| Compound | Space group | Case | Theory | Magnetization M [μB/atom] | experimental value |
|---|---|---|---|---|---|
| Co | Im-3m | - | WC+SOC | 1.75 | saturation moment per atom = 1.41 μB (bcc) |
| Ti3VO8 | Immm | +1% uniaxial strain along [010] | revTPSS | 0.08 | - |
| CdMn2ZnTe4 | #160 | -0.8% [11-20] uniaxial strain | GGA-PBE | 1.25 | - |
| PbVO2S | #123 | - | BLYP | 0.20 | - |